Compound, Symmetry, System, Functional, Remark, Result
bare Rh(111) slab, -, "C atom (in CO; bonded to O, and to 3 Rh of the surface) of the adsorbed product of the step CoCp(CO)2 → Co(C5H5)(CO)* + CO*, coverage = 1.01/nm2", RPBE ΔSCF on r2SCAN+rVV10 geometries, "its lab check passed, but had no case like this; the product may have lower forms", "core-level C 1s binding energy (from the Fermi level, calibrated to one measured line) 285.24 eV"
the reaction CHNH* → CH* + NH* on Si/Ti-terminated C54-TiSi2(131) (axes a < b < c), -, -, harmonic transition-state theory on RPBE//rev-vdW-DF2, -, "log10 of the forward rate constant in s⁻¹ (200 °C) 0.9; log10 of the forward rate constant in s⁻¹ (300 °C) 3.1; log10 of the forward rate constant in s⁻¹ (400 °C) 4.7; log10 of the backward rate constant in s⁻¹ (300 °C, per site at unit coverages) -6.0"
dissociation of adsorbed AlH2(N(CH3)2) into adsorbed AlH(N(CH3)2) and an adsorbed H atom on the Al-terminated (110) surface of Al3Ta, -, -, optB88-vdW//rev-vdW-DF2, the same calculation in rev-vdW-DF2 missed its lab check; the top lies below the separated reactants or products, activation barrier from the adsorbed reactant 0.52 eV; energy of the transition state relative to the gas-phase reactant -1.92 eV
aqueous Ge–N bond cleavage by H2O in Ge(OH)3-NHGe(OH)3 (oxidized Ge nitride surface cluster), -, "extra explicit H2O: 3, medium: pure water, mechanism: associative", ωB97M-V/SMD//B3LYP-D4, this method missed its lab check; the change with temperature is unreliable, "Gibbs energy barrier at 80 °C (largest rise from the reactants or any minimum reached first) 73.5 kJ/mol; log10 of the Eyring rate per bond in s⁻¹ (80 °C, in pure water) 2.0; Gibbs energy barrier at 160 °C (largest rise from the reactants or any minimum reached first) 89.2 kJ/mol; log10 of the Eyring rate per bond in s⁻¹ (160 °C, in pure water) 2.2"
"calcium- and titanium-codoped wurtzite GaN, with 16.7% and 16.7% of cation sites occupied, respectively", -, "single-domain (0001) epitaxial film, +2% biaxial strain, alloy modeled by one Ga32Ca8Ti8N48 SQS", PBEsol, not checked against measurements, "piezoelectric constant e33 1.54 C/m²; piezoelectric constant e31 -0.26 C/m²; piezoelectric constant e15 -0.15 C/m²; piezoelectric constant e31,f of a clamped film -1.01 C/m²"
BPSG dielectric containing three boron and two phosphorus atoms per 14 silicon atoms (represented by Si28B6P4O75), -, "reaction P=O + HF → P(F)-OH of one molecule with one P=O bond, at one 1.45 Å bond picked as typical, with the attacked P bonded to O at 1.45, O at 1.57, O at 1.57 and O at 1.58 Å, and the double bond's O to P at 1.45 Å, the 2nd of 2 such", transition-state theory on r2SCAN+rVV10, not checked against measurements; the glass is a bond-switching model; may be several orders of magnitude too high; no tunnelling or back reaction, "log10 of the rate constant in s⁻¹ (once the molecule is beside the bond, 25 °C) -7.6; log10 of the rate per bond in s⁻¹ (in equilibrium with the gas at 1 bar, 25 °C) -7.6"
reactant complex of the gas-phase abstraction Co(tmeda)Cl2 + H → Co(tmeda)Cl + HCl, -, triplet; tmeda: tetramethylethylenediamine, ωB97M-V//ωB97X-D3(BJ), not checked against measurements, enthalpy at 298 K relative to the separated reactants -81.9 kJ/mol
single Sn atom on free-standing ML 1H-MoSe2 with one empty Se column, -, -, rev-vdW-DF2 on r2SCAN+rVV10 geometries, the same calculation in r2SCAN+rVV10 missed its lab check, "binding energy (at its deepest site, against the free atom, positive if bound) 3.09 eV; energy relative to the free atom (at the transition state for passing through) -0.55 eV; energy relative to an adatom on the pristine sheet (at its deepest site) -1.98 eV; energy relative to an adatom on the pristine sheet (at the transition state for passing through) 0.56 eV"
"thermal ALD of CuAl2 on Al-terminated θ-CuAl2(001) from Cu(hfac)2, then Al(CH3CH(CH2)CH3)3", -, "doses: 10 Pa for 2 s then 100 Pa for 10 s, with 5 s purges, hfac: hexafluoroacetylacetonate", a mean-field microkinetic model on r2SCAN+rVV10//rev-vdW-DF2 (worse than guessing on published processes), "this model missed its lab check; the precursor already loosens a ligand as it lands; the model has no sink for the precursor's carbon, so any that stays limits growth; saturation is unsure, as dense layers rebuild the surface; no growth of CuAl2, with solid C favoured; that may be false, as this functional puts deposition too far uphill; the co-reactant alone keeps depositing its own metal", net Al growth per cycle (400 °C) 0.00 atoms/nm²; net Cu growth per cycle (400 °C) 0.00 atoms/nm²
H2O adsorbed on bare anatase TiO2(001), -, "coverage 0.78 per nm², reacted: split into OH (on Ti) and H (on O), 1 O-H bond opened", r2SCAN+rVV10, not checked against measurements; the real surface's reconstruction is left out, reactive adsorption energy from the gas (negative if exothermic) -2.11 eV
transition state of the gas-phase reaction Hf(CH3O)(MeCp)2(CH3) + cyclo[OSiH2OSiH2] → Hf(OSiH2OSiH2OCH3)(MeCp)2(CH3), -, "singlet path, step 2 of 2; second reactant: a molecular model of a siloxane ring of two Si; surface modeled: silica", ωB97X-D3(BJ), -, magnitude of the imaginary frequency 56 cm-1; total Hirshfeld charge on the first reactant's atoms 0.22 e
amorphous In-Zn oxide (In:Zn = 1:2), -, "O atom (neighbours Zn at 1.98 Å (which has 4 O), Zn at 2.02 Å (4 O), Zn at 2.12 Å (4 O), In at 2.15 Å (5 O); 2.67 Å from the defect) at an O vacancy holding two H (charge +1; as two H on metals; the missing O was bonded to 1 In and 3 Zn; nearest metals Zn at 1.7 Å, In at 1.9 Å, Zn at 2.2 Å, Zn at 2.7 Å and In at 3.2 Å)", LAK on r2SCAN geometries, a learned potential made the glass; this form is never the stable one in HSE06, net s spin on the atom (in its PAW sphere) 0.002 electrons; net p spin on the atom (in its PAW sphere) 0.060 electrons
amorphous SiO2 with 4.1 OH per nm², -, "adsorbed product of the step O-H* + O-WF5* → (O)2WF4* + HF (earlier: WF6 binds at O-H and loses F as HF), coverage 0.69 per nm²", r2SCAN on r2SCAN+rVV10 geometries, "one small patch, and a learned potential made the glass; the surface is metastable, as it has a lower form; the product may have lower forms", shift of the vacuum level by the adsorbate (relative to the adsorbate-free surface) 0.21 eV
hexagonal 4H polymorph of CdZrO3, -, cell relaxed at zero pressure, PBEsol, not checked against measurements; the 4H hexagonal cell's phonons weren't tested, energy relative to the perovskite phase 276.7 meV per formula unit
"amorphous multicomponent oxide with In, Ga and Zn cations in a mole ratio of 1:1:2", -, "In atom (bonded to 6 O; 3.99 Å from the defect) at an O vacancy (charge 0; the missing O was bonded to 1 Ga and 3 Zn; nearest metals Ga at 1.4 Å, Zn at 1.7 Å, Zn at 2.0 Å, Zn at 2.2 Å and In at 2.9 Å)", HSE06 on r2SCAN geometries, "such values missed their lab check, which had only other elements; a learned potential made the glass", quadrupole coupling C_Q of ¹¹⁵In -134 MHz
F dopant at the O site of amorphous In-Zn-O with cation ratio In:Zn = 2:1, -, "O site, d(In–O) = 2.05, 2.11, 2.13 Å in the defect-free cell", HSE06, a learned potential made the glass; not checked against measurements; one site in one model, transition level below conduction band (+1/-1) -0.55 eV
gaseous SiH2(SH)⁻, -, "singlet, anion of: dihydrido(sulfanyl)silicon", ωB97X-D3(BJ), -, Si-H distance (center to ligand) 1.533 Å; Si-S distance 2.270 Å; H-Si-H angle 94 degrees; H-Si-S angle 96 degrees
gaseous SiMeCl2⁻, -, "singlet, anion of: dichloro(methyl)silicon", ωB97X-D3(BJ), -, Hirshfeld charge on the Si atom -0.08 e; Hirshfeld charge on the methyl ligand -0.25 e; Hirshfeld charge on each Cl atom -0.33 e
theta-TaN, "P-6m2, No. 187", "Ta-vacancy-assisted migration of Ta-site Mn, path: the lowest for long-range travel within one plane", PBEsol, a rival form or path lies close; a doubtful electronic state; it may have changed its form; not checked against measurements, migration barrier at -2% biaxial strain in the (001) plane 3.344 eV
the aqueous cleavage of the Si-Br bond of SiH2(SiH3)-Br (a cluster model of silicon after a halogen's etch) by water (helped by HF), -, "3 further explicit waters, etchant at 1 mol/L, an alternative to the lowest path found, direct path with no adduct", ωB97M-V/C-PCM//B3LYP-D4, "this method missed its lab check; rough, as a constrained structure stands in for a saddle", Gibbs energy barrier at 25 °C (largest rise from the reactants or any minimum reached first) 43.9 kJ/mol
wurtzite GaN, -, "Li on the Ga site, net spin moment: 3 μB for charge +1, 2 μB for charge 0", r²SCAN, "the same atoms are lower as another defect; the spin is unsure; the carrier changes its orbital on the way; one charge would lose its carrier to a band; such barriers missed their lab check, and real ones can be far lower", classical capture barrier from the configuration-coordinate curves (hole capture at charge 0) 0.12 eV
"amorphous multicomponent oxide with In, Ga and Zn cations in a mole ratio of 3:1:2", -, "O atom (bonded to 3 In and 1 Ga; 3.06 Å from the defect) at an O vacancy holding one H (charge -1; as H on metal; the missing O was bonded to 2 In, 1 Ga and 1 Zn; nearest metals Zn at 1.9 Å, Ga at 2.0 Å, In at 2.1 Å, In at 2.4 Å and Ga at 3.4 Å)", HSE06 on r2SCAN geometries, "such values missed their lab check; a learned potential made the glass; it may ionize in a larger cell; metals trap two of the electrons, and in HSE06 such forms are almost never as stable as charge +1", quadrupole coupling C_Q of ¹⁷O -1.03 MHz
InGaZnO4 in the amorphous state, -, "Zn atom (bonded to 4 O at 1.92 to 2.10 Å), defect-free, melt-quenched sample 8", HSE06 on r2SCAN geometries, such values missed their lab check; a learned potential made the glass, quadrupole coupling C_Q of ⁶⁷Zn 28.7 MHz
β-Si3N4(0001) terminated with 6.0 NH2 and 6.0 NH groups per nm², -, "reaction N-Zr(C5H5)(NMe2)2* + NH3 → N-Zr(C5H5)(NH2)(NMe2)* + HNMe2 (co-reactant's ligand exchange; following N-H* + ZrCp(NMe2)3 → N-Zr(C5H5)(NMe2)2* + HNMe2; the grafted Zr is bonded to one NH of the surface), periodic surface cell, 1.50 nm²", transition-state theory on ωB97M-V//r2SCAN+rVV10, r2SCAN+rVV10 missed its lab check on barriers, "log10 of the rate constant of crossing the barrier in s⁻¹ (from the adsorbed state, 300 °C) 7.1; log10 of the rate constant of crossing the barrier in s⁻¹ (from the adsorbed state, 400 °C) 8.0"
two-atom system of uncharged Ne and S in free space, -, "lowest-energy state found, with respect to the isolated atoms", scalar-relativistic Hartree-Fock, not checked against measurements, interaction energy (0.35 Å apart) 1058.5 eV; interaction energy (0.4 Å apart) 770.4 eV; interaction energy (0.45 Å apart) 583.8 eV; interaction energy (0.5 Å apart) 456.5 eV; interaction energy (0.6 Å apart) 266.3 eV; interaction energy (0.7 Å apart) 151.2 eV
"Si-terminated Ge(001)-(2×1), clean apart from the reaction site, with Si as the top atomic layer", -, "reaction H* + H* → H2(g) (recombinative desorption) at neighbouring atoms of two dimers in one row (Si-H and Si-H), periodic surface cell, 2.56 nm²", r2SCAN+rVV10, a bare dimer is flat rather than buckled in some state, zero-point correction to the activation barrier -0.10 eV
gas-phase reaction Ti(OiPr)4 + HF → TiF(OiPr)3 + iPrOH, -, -, PBE0-D3(BJ), not checked against measurements; the reactants first form a complex; the barrier from the reactants' complex may be much higher, "activation enthalpy at 298 K (one step, from separated reactants) -24.9 kJ/mol; activation entropy at 298 K and 1 bar (one step, from separated reactants) -155 J/(mol K)"
Ru(0001) (clean surface), -, "reaction [C4H9S]* + Ru(dmpd)2 → dmpd* + [C4H9S]Ru(dmpd) (Ru(dmpd)2 = bis(2,4-dimethylpentadienyl)ruthenium) at a full inhibitor layer of butanethiol (bound by BuSH → C4H9S* + ½ H2; 5.7 per nm²), 1.57 nm² slab cell, gas phase at 10 Pa", transition-state theory on optB88-vdW//r2SCAN+rVV10, "not checked against measurements; a surface atom is drawn up, over an unknown barrier; an inhibitor lifts off the surface, over an unknown barrier; from a constrained structure, not a true saddle; with estimated vibrations", log10 of the rate constant of the reaction from the adsorbed state in s⁻¹ (250 °C) -54.3
Si-terminated hexagonal MoSi2(10-11) with adsorbed CHCHCHCHC, -, -, rev-vdW-DF2, -, shortest bond from adsorbate C to surface Si 1.88 Å; shortest bond from adsorbate C to surface Mo 2.28 Å; longest C-C bond length within the adsorbate 1.48 Å; longest C-H bond length within the adsorbate 1.10 Å
"thermal ALD of Mo3Si on Si-terminated Mo3Si(110) using MoI4, SiH4 and H2 in sequence", -, "doses: 10 Pa for 2 s then 100 Pa for 10 s then 100 Pa for 10 s, with 5 s purges", a mean-field microkinetic model on optB88-vdW//rev-vdW-DF2 (worse than guessing on published processes), "this model missed its lab check; growth from the precursor alone may be false; some by-products' volatility is assumed; unlimited, CVD-like growth from an endless supply of gas, off the film's composition, with solid MoI2 favoured; the amount may depend on the film's assumed reach", net Mo growth per cycle (300 °C) 150 atoms/nm²; net Si growth per cycle (300 °C) 300 atoms/nm²
"amorphous multicomponent oxide with In, Ga and Zn cations in a mole ratio of 2:1:2", -, "Ga atom (bonded to 5 O; 3.35 Å from the defect) at an O vacancy (charge 0; the missing O was bonded to 1 In and 2 Ga; nearest metals Ga at 1.2 Å, In at 1.9 Å, Ga at 2.1 Å, Ga at 3.3 Å and Zn at 3.4 Å)", LAK on r2SCAN geometries, "such values missed their lab check; a learned potential made the glass; it may ionize in a larger cell; the sign means little, as η is near 1", quadrupole coupling C_Q of ⁷¹Ga -14.9 MHz
rock-salt SnSb, Fm-3m, r2SCAN structure, LAK, "without dispersion, so weakly bound layers or chains may lie too far apart", ballistic conductance per area (across the (001) plane) 0.640 ×10¹⁵ S/m²; ballistic conductance per area (across the (110) plane) 0.742 ×10¹⁵ S/m²; ballistic conductance per area (across the (111) plane) 0.797 ×10¹⁵ S/m²